First-principles data

Compound; Space group; Case; Theory; Remark; Result
monoclinic Al2AsGaP2; Cm, No. 8; -; GGA-PBEsol; -; "mean electronic relative permittivity 9.554; long-wavelength refractive index (mean over directions) 3.091"
rhombohedral zinc thiogallate; R-3m, No. 166; 2D slab, 1L; HSEsol; -; calculated band gap 2.23 eV
SiGe; I-4m2; P substituting for Si (next to 2 Ge and 2 Si), 1 in 15; GGA-PBEsol; -; substitution energy 0.38 eV
tetragonal LiSb; P4/mmm, No. 123; neutral Sb(Li) center, 32-atom host supercell; GGA-PBEsol; doubtful; density of states within about 0.4 eV of the Fermi level 0.316 states/eV per atom
cubic AgBr4Cu3; P-43m, No. 215; -; vdW-DF-cx; -; energy of formation -0.37 eV per atom
C54 titanium disilicide; -; -; optB88-vdW; -; density of states within about 0.4 eV of the Fermi level 0.357 states/eV per atom
orthorhombic Fe2Ni2PdPt3; Cmmm, No. 65; neutral Fe(Ni) center, pure-element reservoirs, 32-atom supercell; MACE-MPA-0 (machine-learned potential); -; defect formation energy -0.02 eV
CuAl2-type CrSb2; I4/mcm; -; MACE-MPA-0 (machine-learned potential); -; energy of formation 0.16 eV per atom